DFT results

compound  space group  functional  volume [Å³/atom]
Ag₄In₃  I4/mmm, tetragonal  r2SCAN meta-GGA  20.1